DFT results

SrPt2GaGe in P4/nmm, neutral Ga interstitial, 30-atom cell, from the pure elements | MS-B86bl (remark: doubtful: it includes the strain energy of another functional's geometry) | defect formation energy 1.34 eV
monoclinic Pd3Au7 in C2/m, no. 12, neutral Pd vacancy (V_Pd) (next to 12 Au), Au-rich limit, 30-atom supercell | r2SCAN+SOC (remark: doubtful: it includes the strain energy of another functional's geometry) | defect formation energy 0.55 eV
tetragonal TiNbMoAl5 in P4/mmm, no. 123, neutral Al vacancy (V_Al) (next to 6 Al, 2 Mo, 2 Nb and 2 Ti), supercell size: 32 atoms, reference: pure elements | r2SCAN | defect formation energy 2.11 eV
tetragonal Cr8Ru in I4/mmm, no. 139, neutral Cr vacancy (V_Cr) (14-fold site), Ru-rich limit, 27-atom supercell | PBEsol | defect formation energy 2.08 eV
trigonal HfTaS2Se2 in P3m1, no. 156, neutral Se vacancy (V_Se) (next to 3 Hf), supercell size: 24 atoms, reference: pure elements | mBEEF (remark: doubtful: it includes the strain energy of another functional's geometry) | defect formation energy 3.31 eV
tetragonal NbMoO4 in I-4m2, no. 119, neutral Nb vacancy (V_Nb), supercell size: 30 atoms, reference: pure elements | PET-MAD-S 1.6 (machine-learned potential) | defect formation energy 3.74 eV
Cd4Se3Te in P3m1, neutral Cd-on-Te antisite (site 1 of 2), 48-atom cell, from the pure elements | PBEsol (remark: doubtful) | defect formation energy 2.73 eV
monoclinic Mo3ReS7Te in Pm, no. 6, neutral S vacancy (V_S) (site 2 of 7), supercell size: 24 atoms, reference: pure elements | r2SCAN+rVV10 | defect formation energy 3.58 eV
monoclinic KAgCdS2 in P2/c, no. 13, neutral Cd interstitial (Cd_i), supercell size: 30 atoms, reference: pure elements | MS2 (remark: doubtful: it includes the strain energy of another functional's geometry) | defect formation energy 1.91 eV
tetragonal RuCu3Zn4 in P4/mmm, no. 123, neutral Ru vacancy (V_Ru), supercell size: 32 atoms, reference: pure elements | HSE06 (remark: doubtful: it includes the strain energy of another functional's geometry) | defect formation energy 0.43 eV
pseudo-hollandite TlCr5S8, neutral Cr vacancy (V_Cr) (site 1 of 3), supercell size: 28 atoms, reference: pure elements | r2SCAN+rVV10 (remark: not the ground state; doubtful: it includes the strain energy of another functional's geometry) | defect formation energy 4.59 eV
tetragonal Ti3MoRuCo in P4mm, no. 99, neutral Co-on-Ru antisite (Co_Ru), supercell size: 24 atoms, reference: pure elements | r2SCAN | defect formation energy 1.07 eV
MgZn2Te3 in Cmc21, neutral Zn vacancy (site 1 of 2), 24-atom cell, from the pure elements | SevenNet-0 (machine-learned potential) | defect formation energy 1.65 eV
Sn5Ge3Si4 in P1, neutral Ge vacancy (next to 2 Si and 2 Sn), 24-atom cell, from the pure elements | PBEsol (remark: doubtful) | defect formation energy 0.96 eV
hexagonal caesium magnesium bromide in P63/mmc, no. 194, neutral Cs vacancy (V_Cs), supercell size: 30 atoms, reference: pure elements | LDA (remark: doubtful: it includes the strain energy of another functional's geometry) | defect formation energy 5.53 eV
tetragonal La2PdCu3Ge4 in P-4m2, no. 115, neutral Cu vacancy (V_Cu) (5-fold site), supercell size: 30 atoms, reference: pure elements | PBEsol | defect formation energy 0.99 eV
cubic Ba2ZrPdO6 in Fm-3m, no. 225, neutral Zr vacancy (V_Zr), supercell size: 40 atoms, reference: pure elements | PBEsol | defect formation energy 13.71 eV
tetragonal BaGa3Si in I4mm, no. 107, neutral Ga-on-Si antisite (Ga_Si), supercell size: 45 atoms, reference: pure elements | r2SCAN | defect formation energy -0.44 eV
rhombohedral Zr5C3N2 in R-3m, no. 166, neutral N vacancy (V_N), supercell size: 40 atoms, reference: pure elements | r2SCAN+SOC (remark: doubtful: it includes the strain energy of another functional's geometry) | defect formation energy 3.48 eV
tetragonal Ca8PdAu5 in I-4, no. 82, neutral Ca interstitial (Ca_i), supercell size: 28 atoms, reference: pure elements | PBEsol | defect formation energy 0.96 eV
rhombohedral PbGe2Br6 in R-3m, no. 166, neutral Ge interstitial (Ge_i), supercell size: 36 atoms, reference: pure elements | LDA (remark: doubtful: it includes the strain energy of another functional's geometry) | defect formation energy 1.99 eV
triclinic ordered In0.875Ga0.125Se0.75S0.25 in P1, no. 1, neutral In vacancy (V_In) (site 4 of 7), supercell size: 32 atoms, reference: pure elements | LDA (remark: doubtful: it includes the strain energy of another functional's geometry) | defect formation energy 2.44 eV
W5MoAl2 in P-4m2, neutral Mo vacancy, 32-atom cell, from the pure elements | TPSS (remark: doubtful: it includes the strain energy of another functional's geometry) | defect formation energy 3.83 eV
tetragonal TaTiMo2Al12 in I4/mmm, no. 139, neutral Ta-on-Mo antisite (Ta_Mo), supercell size: 32 atoms, reference: pure elements | PBEsol | defect formation energy -0.18 eV